DFT results

| crystal | case | method | remark | ground-state intrinsic atomic orbital (IAO) charge on the hafnium atom [e] |
|---|---|---|---|---|
| 1L WSe2 covered by amorphous HfO2 | Hf atom (bonded to 5 O at 2.00 to 2.08 Å and 1 H at 2.20 Å; bonded to the added H; 3.4 Å into the amorphous HfO2 from the interface) at an O vacancy with added H (charge +1; 1.9 Å into the amorphous HfO2 from the interface) in a stack | HSE06 on HSE06+D3(BJ) geometries | one small model of the interface | 1.45 |
| HfO2/Si(001) | Hf atom (bonded to 6 O at 2.00 to 2.22 Å; 2.7 Å from the defect's centre; 2.9 Å into the amorphous HfO2 from the interface) at an O vacancy with added H (charge +3; 0.5 Å into the amorphous HfO2 from the interface) in a stack | HSE06 | one small model of the interface; includes a wider rearrangement of the stack; atoms move off their sites; the passivant doesn't stay bonded at the defect | 1.55 |